Computed values

[r²SCAN] NaSr2OsO6 (space group P-1): magnetic moment at the Os site = 0.44 Bohr magnetons
[r²SCAN] MoMnNi14 (space group P4/mmm): magnetic moment at the Mn site = 3.67 Bohr magnetons
[r²SCAN+U] Ca2CeWO6 (space group R-3): magnetic moment at the Ce site = 0.95 Bohr magnetons, magnetic moment at the W site = 0.44 Bohr magnetons
[r²SCAN+rVV10] C12H9GdN2O8 (space group Cc): magnetic moment at the Gd site = 6.88 Bohr magnetons
[r²SCAN] Na2CuZnF8 (space group Cmmm): magnetic moment at the Cu site = 0.99 Bohr magnetons, magnetic moment at the Zn site = -0.20 Bohr magnetons
[r²SCAN+rVV10] Ba6P2N (space group P21/c): magnetic moment at the N site = 0.03 Bohr magnetons
[r²SCAN+rVV10] La4AgTe2Se (space group P2/m): magnetic moment at the Ag site = 0.05 Bohr magnetons
[r²SCAN] NaSrCdF6 (space group P312): magnetic moment at the Cd site = 0.20 Bohr magnetons, magnetic moment at the F site = 0.14 Bohr magnetons
[r²SCAN] Ca2RhF8 (space group C2/m): magnetic moment at the Rh site = 0.55 Bohr magnetons
[r²SCAN+rVV10] K4La3CeS8 (space group R-3m): magnetic moment at the Ce site = 0.99 Bohr magnetons
[r²SCAN] Cu2ZnMnS4 (space group I-42m): magnetic moment at the Cu site = -0.28 Bohr magnetons, magnetic moment at the Mn site = 3.68 Bohr magnetons, magnetic moment at the S site = -0.11 Bohr magnetons
[r²SCAN+rVV10] PuCl2 (space group P-3m1): magnetic moment at the Pu site = 5.12 Bohr magnetons